Computed values

Task: estimate the r2SCAN+rVV10 result for the LaScO3(100) [Pnma]/NiAl(110) [Pm-3m] interface (remark: an idealized interface; this method failed its lab check).
Answer: inverse interface capacitance with relaxed ions 0.8 m²/F and added equivalent oxide thickness with relaxed ions 0.3 Å